With r²SCAN, we obtain for Sc2CuIn3 in No. 156 an elastic constant C33 of 107.2 GPa, an elastic constant C44 of 52.93 GPa, a Poisson's ratio from the Hill-averaged bulk and shear moduli of 0.252, a longitudinal acoustic velocity (polycrystalline average) of 4.546 km s⁻¹, a polycrystalline shear wave velocity of 2.616 km s⁻¹ and a Θ_D (elastic) of 311.7 K.

Calculations on TaNbInSi in P-3m1 with GGA-PBEsol yield an elastic constant C33 of 177.3 GPa, an elastic constant C44 of 117.8 GPa, a Poisson's ratio from the Hill-averaged bulk and shear moduli of 0.303, a longitudinal acoustic velocity (polycrystalline average) of 4.791 km s⁻¹, a polycrystalline shear wave velocity of 2.545 km s⁻¹ and a Θ_D (elastic) of 318.6 K.